Computed values

Calculations on FeAsP in Pmn21 (at 600 K) with DFT-r2SCAN yield a phonon thermal conductivity (κph) of 19 W/m-K, a κ_lat without phonon-isotope scattering of 19 W/m-K, a κph with boundary scattering for 100 nm grains of 14 W/m-K, a lattice thermal diffusivity αL of 6.6 mm²/s, an isochoric heat capacity per unit volume of 2.89 MJ/(m³ K) and an anharmonic phonon linewidth as a percentage of phonon frequency (weighted by heat capacity) of 0.60. Calculations on AgF in #194 with HSE06 with spin–orbit coupling yield an undoped electrical conductivity over relaxation time at 900 K of 0.0024 ×10¹⁸ per Ω m s.